Ba5In2P6 (Pbam) was studied in r²SCAN + SOC, where its spin-splitting energy ΔE (VB) equals 0.00 meV, its valence-band linear Rashba/Dresselhaus spin-splitting coefficient equals 0.00 eV Å, its SOC-induced conduction-band spin splitting equals 0.00 meV and its spin-splitting parameter α of the conduction band equals 0.00 eV Å.